Simulation summary

tungsten mononitride in #221, Br_{i}, most stable site, Br takes a site of N and pushes that atom out, Br next to 3 W and 7 N, host N/W displaced off the lattice sites
functional: DFT (r2SCAN)
Br Bader charge: -0.47 e
bromine atomic volume V from Bader partitioning: 18.3 Å^3